crystal  system  method  remark  result
bare ruthenium(0001)  reaction [C4H10O3P]H* + Ru(EtCp)(dmpd) → [C4H10O3P]Ru(EtCp)* + Hdmpd (Ru(EtCp)(dmpd) = (2,4-dimethylpentadienyl)(ethylcyclopentadienyl)ruthenium) at a full inhibitor layer of butylphosphonic acid (bound by BuPO3H2 → PC4H10O3* + ½ H2; 5.7 per nm²), 10 Pa gas pressure, 1.57 nm² cell  transition-state theory on r²SCAN+rVV10  not checked against measurements; from a constrained structure, not a true saddle; the final products' energy is unknown; the reference layer relaxed to a lower form; with estimated vibrations  log10 of the net turnover frequency in s⁻¹ at 150 °C, neglecting competing reactions -79.0; log10 of the net turnover frequency in s⁻¹ at 250 °C, neglecting competing reactions -64.1; log10 of the net turnover frequency in s⁻¹ at 350 °C, neglecting competing reactions -54.0
bare Cu(111)  reaction [C2H5O]* + Hf(MeCp)2Me(OMe) → Me* + [C2H5O]Hf(MeCp)2(OMe) (Hf(MeCp)2Me(OMe) = methoxo(methyl)bis(methylcyclopentadienyl)hafnium) at a full inhibitor layer of ethanol (bound by EtOH → C2H5O* + ½ H2; 4.7 per nm²), less one molecule per cell,, 1.48 nm² cell, gas at 10 Pa  transition-state theory on r²SCAN+rVV10  not checked against measurements; a higher saddle may lie on the way; an unconfirmed saddle; with estimated vibrations  log10 of the net turnover frequency in s⁻¹ at 150 °C, neglecting competing reactions -5.1; log10 of the net turnover frequency in s⁻¹ at 250 °C, neglecting competing reactions -4.8; log10 of the net turnover frequency in s⁻¹ at 350 °C, neglecting competing reactions -4.6
bare tungsten(110)  reaction AlMe3 → AlMe2* + Me* (AlMe3 = trimethylaluminium) at a full inhibitor layer of bis(dimethylamino)dimethylsilane (bound by SiMe2(NMe2)2 → SiC4H12N* + C2H6N*; 1.3 per nm²), less one molecule per cell,, 10 Pa gas pressure, 1.48 nm² cell  transition-state theory on r²SCAN+rVV10  not checked against measurements; from a constrained structure, not a true saddle; the product can fall back, so it assumes a further step that takes 1 s; with estimated vibrations  log10 of the net turnover frequency in s⁻¹ at 150 °C, neglecting competing reactions 3.4; log10 of the net turnover frequency in s⁻¹ at 250 °C, neglecting competing reactions 2.8; log10 of the net turnover frequency in s⁻¹ at 350 °C, neglecting competing reactions 2.3
amorphous Al2O3 with 7.2 OH per nm²  reaction OH* + ethanedithiol → C2H5S2* + H2O (ethanedithiol = 1,2-ethanedithiol), 1.11 nm² cell, gas at 10 Pa  transition-state theory on optB88-vdW//r²SCAN+rVV10  r2SCAN+rVV10 missed its lab check on sticking probabilities; one patch of a glass that a learned potential made; the slab has a lower form  log10 of the net turnover frequency in s⁻¹ at 150 °C, neglecting competing reactions 2.7; log10 of the net turnover frequency in s⁻¹ at 250 °C, neglecting competing reactions 1.8; log10 of the net turnover frequency in s⁻¹ at 350 °C, neglecting competing reactions 1.1; log10 of the net turnover frequency in s⁻¹ at 450 °C, neglecting competing reactions 0.6
amorphous SiO2 with 4.1 OH per nm²  reaction [C4H12NSi]* + Ru(acac)2(CO)2 → [C4H12NSi]Ru(acac)2(CO)* + CO (Ru(acac)2(CO)2 = bis(acetylacetonato)dicarbonylruthenium) at a full inhibitor layer of bis(dimethylamino)dimethylsilane (bound by SiMe2(NMe2)2 + H* → SiC4H12N* + C2H7N; 2.1 per nm²), 1.45 nm² cell, gas at 10 Pa  transition-state theory on rev-vdW-DF2//r²SCAN+rVV10  not checked against measurements; one patch of a glass that a learned potential made; the slab has a lower form; with estimated vibrations  log10 of the net turnover frequency in s⁻¹ at 150 °C, neglecting competing reactions -23.0; log10 of the net turnover frequency in s⁻¹ at 250 °C, neglecting competing reactions -19.3; log10 of the net turnover frequency in s⁻¹ at 350 °C, neglecting competing reactions -16.8
amorphous Si3N4 film surface with NH2 and NH site densities of 4.3 and 4.3 nm⁻², respectively  reaction N-[C3H7Cl2Si]* + MoCl5 → N-MoCl4* + [C3H7Cl2Si]Cl at a full inhibitor layer of trichloro(propyl)silane (bound by Si(nPr)Cl3 + H* → SiC3H7Cl2* + HCl; 2.6 per nm²), less one molecule per cell,, 10 Pa gas pressure, 1.16 nm² cell  transition-state theory on HSE06-D3(BJ)//r²SCAN+rVV10  not checked against measurements; from a constrained structure, not a true saddle; its edge-sharing tetrahedra may be unusually reactive; one patch of a glass that a learned potential made; the separated products may be too high; the slab has a lower form; with estimated vibrations  log10 of the net turnover frequency in s⁻¹ at 250 °C, neglecting competing reactions -18.6; log10 of the net turnover frequency in s⁻¹ at 400 °C, neglecting competing reactions -14.9; log10 of the net turnover frequency in s⁻¹ at 550 °C, neglecting competing reactions -12.5
bare TiN(100) surface  reaction Mo(cht)(CO)3 → C10H7MoO3* + H* (by C-H scission, on the surface's metal atoms; Mo(cht)(CO)3 = tricarbonyl(cycloheptatriene)molybdenum) at a full inhibitor layer of acetic acid (bound by AcOH → C2H3O2* + ½ H2; 5.6 per nm²), less one molecule per cell,, 10 Pa gas pressure, 1.78 nm² cell  transition-state theory on optB88-vdW//r²SCAN+rVV10  not checked against measurements; assumes that the H is carried off; with estimated vibrations  log10 of the net turnover frequency in s⁻¹ at 150 °C, neglecting competing reactions -16.7; log10 of the net turnover frequency in s⁻¹ at 250 °C, neglecting competing reactions -14.1; log10 of the net turnover frequency in s⁻¹ at 350 °C, neglecting competing reactions -12.4
amorphous HfO2 surface with an OH density of 6.7 nm⁻²  reaction [C4H9S]* + HfCp2Me2 → Me* + [C4H9S]Hf(C5H5)2Me (HfCp2Me2 = bis(cyclopentadienyl)dimethylhafnium) at a full inhibitor layer of butanethiol (bound by BuSH + OH* → C4H9S* + H2O; 3.3 per nm²), less one molecule per cell,, 10 Pa gas pressure, 1.19 nm² cell  transition-state theory on rev-vdW-DF2//r²SCAN+rVV10  not checked against measurements; an unconfirmed saddle; one patch of a glass that a learned potential made; with estimated vibrations  log10 of the net turnover frequency in s⁻¹ at 150 °C, neglecting competing reactions -11.4; log10 of the net turnover frequency in s⁻¹ at 250 °C, neglecting competing reactions -8.6; log10 of the net turnover frequency in s⁻¹ at 350 °C, neglecting competing reactions -7.4
amorphous TiO2 surface with an OH density of 4.1 nm⁻²  reaction HfCl4 → HfCl3* + Cl*, 10 Pa gas pressure, 1.46 nm² cell  transition-state theory on rev-vdW-DF2//r²SCAN+rVV10  this method missed its lab check on sticking probabilities; one patch of a glass that a learned potential made; other bonds change too; the product can fall back, so it assumes a further step that takes 1 s  log10 of the net turnover frequency in s⁻¹ at 150 °C, neglecting competing reactions -5.2; log10 of the net turnover frequency in s⁻¹ at 250 °C, neglecting competing reactions -4.4; log10 of the net turnover frequency in s⁻¹ at 350 °C, neglecting competing reactions -4.4; log10 of the net turnover frequency in s⁻¹ at 450 °C, neglecting competing reactions -5.7
Si(100) (2×1) reconstructed surface with every dimer atom capped by one H  reaction Mo(cht)(CO)3 → Mo(cht)(CO)2* + CO (Mo(cht)(CO)3 = tricarbonyl(cycloheptatriene)molybdenum), 10 Pa gas pressure, 1.18 nm² cell  transition-state theory on rev-vdW-DF2//r²SCAN+rVV10  this method missed its lab check on sticking probabilities; with estimated vibrations  log10 of the net turnover frequency in s⁻¹ at 150 °C, neglecting competing reactions -13.6; log10 of the net turnover frequency in s⁻¹ at 250 °C, neglecting competing reactions -11.2; log10 of the net turnover frequency in s⁻¹ at 350 °C, neglecting competing reactions -9.5; log10 of the net turnover frequency in s⁻¹ at 450 °C, neglecting competing reactions -8.3
bare molybdenum(110)  reaction [C5H7O2]* + MoCl5 → Cl* + [C5H7O2]MoCl4* at a full inhibitor layer of acetylacetone (enol) (bound by Hacac → C5H7O2* + ½ H2; 3.3 per nm²), 10 Pa gas pressure, 1.54 nm² cell  transition-state theory on optB88-vdW//r²SCAN+rVV10  not checked against measurements; each molecule is taken to wait as the bound ion; from a constrained structure, not a true saddle; the adsorbed precursor is ionized, so this holds only at about one per cell; the product can fall back, so it assumes a further step that takes 1 s; with estimated vibrations  log10 of the net turnover frequency in s⁻¹ at 250 °C, neglecting competing reactions -2.8; log10 of the net turnover frequency in s⁻¹ at 400 °C, neglecting competing reactions -3.6; log10 of the net turnover frequency in s⁻¹ at 550 °C, neglecting competing reactions -5.5